LAK on r²SCAN geometries run on non-crystalline In-Ga oxide of metal composition In:Ga = 1:2, O atom (bonded to 2 Ga; 2.08 Å from the defect) at interstitial H (charge -1; as a hydroxyl; nearest metals Ga at 2.5 Å, In at 2.7 Å, Ga at 3.1 Å, In at 3.2 Å and Ga at 3.2 Å) (remark: such values missed their lab check; a learned potential made the glass; the structure isn't a minimum in HSE06; metals trap two of the electrons, and in HSE06 such forms are almost never as stable as charge +1; includes a lasting rearrangement of the glass) finished: quadrupole coupling C_Q of ¹⁷O = 4.78 MHz
B3LYP-D4/C-PCM with 12 explicit outer waters run on aqueous [CeF2(OH)(H2O)4]⁺, capped trigonal prismatic, singlet finished: mean bond length from Ce to F = 2.125 Å, mean bond length from Ce to hydroxide = 2.158 Å, mean bond length from Ce to water = 2.502 Å, number of hydrogen bonds donated to the outer waters = 9, number of hydrogen bonds accepted from the outer waters = 3
HSE06 ΔSCF on r²SCAN+rVV10 geometries run on amorphous Ta2O5 bearing 4.7 OH groups per square nanometer, surface Ta atom (bonded to 5 O, and to N of the adsorbate; 3.8 Å below the adsorbate-free surface's top heavy atom) beside intact adsorbed aniline, coverage 0.79 per nm² (remark: its lab check passed, but had no case like this; one small patch, and a learned potential made the glass; the surface is metastable, as it has a lower form; its calibration, in a metal, may not carry over; less sure for a transition metal in a compound) finished: core-level Ta 4f7/2 binding energy (from the vacuum level of the adsorbate-free surface, calibrated to one measured line) = 30.85 eV
r²SCAN+rVV10//rev-vdW-DF2 run on solid La(thd)3(bipy), molecular crystal, space group P-1, 2 formula units per primitive cell, hypothetical packing copied from the Dy analogue (remark: the same calculation in rev-vdW-DF2 missed its lab check on differences between like compounds) finished: static sublimation energy (no vibrations) = 225.1 kJ/mol, sublimation enthalpy at 298 K = 220.7 kJ/mol
r2SCAN run on In-Ga-Zn oxide (amorphous, 3:2:1 metal atomic ratio), Ga atom (bonded to 4 O; 3.32 Å from the defect) at an O vacancy holding one H (charge -1; as H on metal; the missing O was bonded to 2 In, 1 Ga and 1 Zn; nearest metals Zn at 1.8 Å, Ga at 2.0 Å, In at 2.2 Å, In at 2.6 Å and In at 3.3 Å) (remark: not checked against measurements; a learned potential made the glass; it may ionize in a larger cell; metals trap two of the electrons, and in HSE06 such forms are almost never as stable as charge +1; includes a lasting rearrangement of the glass; without the cell's charged background, about 0.2 eV higher per unit of positive charge; with the core hole its sign may differ) finished: initial-state Ga 1s binding-energy shift (relative to its element's mean in the defect-free film) = -0.08 eV, initial-state Ga 1s binding-energy shift (relative to the same atom without the defect) = 0.02 eV
HSE06 run on monoclinic zirconium(IV) oxide, Ga substitutional on Zr, charge 0, spin 1/2, about C1 symmetry, nucleus: Zr with 7 O at 2.03 to 2.28 Å, 2.28 Å from the atom with the most spin (remark: a lower, rearranged state exists; the isotropic part is numerically unsure by about 3 MHz; the isotropic part lacks core polarization) finished: isotropic ⁹¹Zr hyperfine coupling a = 9.77 MHz
r2SCAN run on zinc-blende ZnS (F-43m), Cr on Zn's site, net spin 4 μB at charge 0 and 5 μB at charge -1 (remark: the carrier changes its orbital on the way; such barriers missed their lab check, and real ones can be far lower) finished: classical capture barrier from the configuration-coordinate curves (electron capture at charge 0) = 0.10 eV, Marcus capture barrier (electron capture at charge 0) = 0.11 eV
RPBE//rev-vdW-DF2 run on SiH3SiH2 adsorbed on Si-terminated C54-TiSi2(111) precovered with 1.7 C6H6 per nm², 1.82 nm² cell (remark: the same calculation in rev-vdW-DF2 missed its lab check on clean surfaces) finished: formation energy (against SiH4(g) and H2(g)) = 0.30 eV